Ba4AgAuO6 (space group Cmcm), Au vacancy by HSE06 -> transition level above valence band (-1/-2) 1.36 eV, transition level below conduction band (-1/-2) 1.70 eV, transition level above valence band (-2/-3) 1.57 eV, transition level below conduction band (-2/-3) 1.49 eV
Zr2VMo3 (space group R-3m), (10-11) surface, ending in Zr over Mo by r2SCAN -> work function 3.4 eV
CsSbO2 (space group C2/c), (010) surface, ending in Cs over Sb, from the bulk band edges by HSE06 -> ionization energy 4.0 eV
tetragonal Al2SiTe(001) surface (space group I-42d), terminated by half a plane of Al, with SiTe beneath, from the bulk band edges by HSE06 -> ionization energy 5.3 eV